Simulation summary

Task: estimate the r2SCAN result for Pd8InSb2 (C2/m, No. 12).
Answer: closest Pd–Sb contact distance 2.62 Å and closest Pd–In contact distance 2.77 Å